First-principles data

melt-quenched amorphous Si₀.₉₅Zr₀.₀₅O₀.₆₃N₀.₉₁ by r²SCAN+rVV10 (remark: a learned potential made the glass) => density 2.93 g/cm³